Calculated properties

Formula  Space group  Functional  Result
triclinic ordered TeOI3.5Br0.5  #1  r2SCAN+rVV10  G_VRH 5.32 GPa; VRH Young's modulus 13.69 GPa; polycrystalline Poisson's ratio ν (Hill average) 0.287
orthorhombic LaAuInGa2  #44  PET-OMAD-S (machine-learned potential)  G_VRH 28.49 GPa; VRH Young's modulus 76.22 GPa; polycrystalline Poisson's ratio ν (Hill average) 0.338; longitudinal wave velocity of the polycrystalline aggregate 3.576 km s⁻¹; transverse wave speed c_T in a polycrystalline solid 1.770 km s⁻¹; Debye temperature Θ_D from the average sound velocity 212.6 K